At the scalar-relativistic LDA level, a neutral B atom interacting with a neutral Si atom in vacuum (lowest-lying state found, measured from the free-atom dissociation limit) (remark: not checked against measurements) shows an interaction energy ΔE_int at 0.07 Å of 9130.9 eV, an interaction energy ΔE_int at 0.1 Å of 5432.2 eV, an interaction energy ΔE_int at 0.125 Å of 3817.4 eV, an interaction energy ΔE_int at 0.15 Å of 2818.7 eV, an interaction energy ΔE_int at 0.2 Å of 1712.0 eV and an interaction energy ΔE_int at 0.25 Å of 1141.0 eV.
At the scalar-relativistic Hartree-Fock level, a neutral C atom interacting with a neutral Mn atom in vacuum (lowest-lying state found, measured from the free-atom dissociation limit) (remark: not checked against measurements) shows an interaction energy ΔE_int at 0.8 Å of 58.59 eV, an interaction energy ΔE_int at 0.9 Å of 33.52 eV, an interaction energy ΔE_int at 1 Å of 19.97 eV, an interaction energy ΔE_int at 1.1 Å of 12.45 eV, an interaction energy ΔE_int at 1.2 Å of 8.138 eV and an interaction energy ΔE_int at 1.3 Å of 5.447 eV.
According to scalar-relativistic CCSD(T), an isolated pair of neutral Rb and Cd atoms (lowest electronic state found, relative to the separate atoms) (remark: not checked against measurements) has an interaction energy ΔE_int at 1.5 Å of 30.51 eV, an interaction energy ΔE_int at 1.6 Å of 21.80 eV, an interaction energy ΔE_int at 1.8 Å of 11.67 eV, an interaction energy ΔE_int at 2 Å of 6.658 eV, an interaction energy ΔE_int at 2.2 Å of 3.956 eV and an interaction energy ΔE_int at 2.4 Å of 2.356 eV.
At the scalar-relativistic CCSD(T) level, an isolated pair of neutral Zn and Y atoms (lowest electronic state found, relative to the separate atoms) (remark: not checked against measurements) shows an interaction energy ΔE_int at 1.5 Å of 18.05 eV, an interaction energy ΔE_int at 1.6 Å of 12.77 eV, an interaction energy ΔE_int at 2 Å of 3.414 eV, an interaction energy ΔE_int at 2.2 Å of 1.769 eV, an interaction energy ΔE_int at 2.6 Å of 0.247 eV and an interaction energy ΔE_int at 2.8 Å of -0.008 eV.
At the scalar-relativistic PBE0 level, a neutral N atom interacting with a neutral Sb atom in vacuum (lowest-lying state found, measured from the free-atom dissociation limit) (remark: not checked against measurements) shows an interaction energy ΔE_int at 0.45 Å of 1014.3 eV, an interaction energy ΔE_int at 0.5 Å of 752.6 eV, an interaction energy ΔE_int at 0.6 Å of 424.9 eV, an interaction energy ΔE_int at 0.7 Å of 250.5 eV, an interaction energy ΔE_int at 0.8 Å of 154.3 eV and an interaction energy ΔE_int at 0.9 Å of 98.33 eV.
At the scalar-relativistic r2SCAN level, a neutral Li atom interacting with a neutral Mg atom in vacuum (lowest-lying state found, measured from the free-atom dissociation limit) (remark: not checked against measurements) shows an interaction energy ΔE_int at 0.25 Å of 587.4 eV, an interaction energy ΔE_int at 0.3 Å of 413.2 eV, an interaction energy ΔE_int at 0.35 Å of 308.9 eV, an interaction energy ΔE_int at 0.4 Å of 238.7 eV, an interaction energy ΔE_int at 0.45 Å of 184.8 eV and an interaction energy ΔE_int at 0.5 Å of 142.8 eV.
According to scalar-relativistic LDA, a neutral Rb atom interacting with a neutral Mo atom in vacuum (lowest-lying state found, measured from the free-atom dissociation limit) (remark: not checked against measurements) has an interaction energy ΔE_int at 1.4 Å of 36.11 eV, an interaction energy ΔE_int at 1.5 Å of 23.90 eV, an interaction energy ΔE_int at 1.6 Å of 15.60 eV, an interaction energy ΔE_int at 1.8 Å of 6.531 eV, an interaction energy ΔE_int at 2 Å of 2.829 eV and an interaction energy ΔE_int at 2.2 Å of 1.063 eV.
At the scalar-relativistic Hartree-Fock level, a neutral As atom interacting with a neutral Y atom in vacuum (lowest-lying state found, measured from the free-atom dissociation limit) (remark: not checked against measurements) shows an interaction energy ΔE_int at 2.2 Å of 0.137 eV.
At the scalar-relativistic Hartree-Fock level, a neutral Mg atom interacting with a neutral Fe atom in vacuum (lowest-lying state found, measured from the free-atom dissociation limit) (remark: not checked against measurements) shows an interaction energy ΔE_int at 1 Å of 61.46 eV, an interaction energy ΔE_int at 1.1 Å of 40.49 eV, an interaction energy ΔE_int at 1.2 Å of 27.18 eV, an interaction energy ΔE_int at 1.3 Å of 18.83 eV, an interaction energy ΔE_int at 1.4 Å of 13.60 eV and an interaction energy ΔE_int at 1.5 Å of 10.20 eV.
According to scalar-relativistic Hartree-Fock, a neutral In atom interacting with a neutral Ba atom in vacuum (lowest-lying state found, measured from the free-atom dissociation limit) (remark: not checked against measurements) has an interaction energy ΔE_int at 0.35 Å of 9825.2 eV, an interaction energy ΔE_int at 0.4 Å of 6883.5 eV, an interaction energy ΔE_int at 0.45 Å of 4959.2 eV, an interaction energy ΔE_int at 0.5 Å of 3660.9 eV, an interaction energy ΔE_int at 0.6 Å of 2050.9 eV and an interaction energy ΔE_int at 0.7 Å of 1218.4 eV.
At the scalar-relativistic CCSD(T) level, a neutral Ga atom interacting with a neutral Ir atom in vacuum (lowest-lying state found, measured from the free-atom dissociation limit) (remark: not checked against measurements; lacks spin-orbit coupling, which matters here) shows an interaction energy ΔE_int at 1 Å of 178.4 eV, an interaction energy ΔE_int at 1.1 Å of 111.5 eV, an interaction energy ΔE_int at 1.2 Å of 69.87 eV, an interaction energy ΔE_int at 1.3 Å of 43.35 eV, an interaction energy ΔE_int at 1.4 Å of 26.30 eV and an interaction energy ΔE_int at 1.5 Å of 15.32 eV.
At the scalar-relativistic MP2 level, a neutral Sc atom interacting with a neutral Nb atom in vacuum (lowest-lying state found, measured from the free-atom dissociation limit) (remark: not checked against measurements; less sure, as one determinant describes the pair poorly) shows an interaction energy ΔE_int at 2 Å of -2.431 eV.
According to scalar-relativistic r2SCAN, a neutral Ca atom interacting with a neutral Tl atom in vacuum (lowest-lying state found, measured from the free-atom dissociation limit) (remark: not checked against measurements; lacks spin-orbit coupling, which matters here) has an interaction energy ΔE_int at 1.6 Å of 19.23 eV, an interaction energy ΔE_int at 1.8 Å of 9.334 eV, an interaction energy ΔE_int at 2 Å of 4.299 eV, an interaction energy ΔE_int at 2.2 Å of 1.688 eV, an interaction energy ΔE_int at 2.4 Å of 0.370 eV and an interaction energy ΔE_int at 2.6 Å of -0.226 eV.
According to scalar-relativistic r2SCAN, a neutral Kr atom interacting with a neutral Cd atom in vacuum (lowest-lying state found, measured from the free-atom dissociation limit) (remark: not checked against measurements) has an interaction energy ΔE_int at 3.5 Å of 0.040 eV.
At the scalar-relativistic Hartree-Fock level, an isolated pair of neutral C and Ga atoms (lowest electronic state found, relative to the separate atoms) (remark: not checked against measurements) shows an interaction energy ΔE_int at 0.4 Å of 767.2 eV, an interaction energy ΔE_int at 0.45 Å of 545.7 eV, an interaction energy ΔE_int at 0.5 Å of 390.9 eV, an interaction energy ΔE_int at 0.6 Å of 212.2 eV, an interaction energy ΔE_int at 0.7 Å of 123.9 eV and an interaction energy ΔE_int at 0.8 Å of 76.47 eV.
At the scalar-relativistic PBE0 level, a neutral Se atom interacting with a neutral Re atom in vacuum (lowest-lying state found, measured from the free-atom dissociation limit) (remark: not checked against measurements) shows an interaction energy ΔE_int at 0.35 Å of 8722.8 eV, an interaction energy ΔE_int at 0.4 Å of 5954.4 eV, an interaction energy ΔE_int at 0.45 Å of 4197.8 eV, an interaction energy ΔE_int at 0.5 Å of 3010.8 eV, an interaction energy ΔE_int at 0.6 Å of 1573.0 eV and an interaction energy ΔE_int at 0.7 Å of 873.5 eV.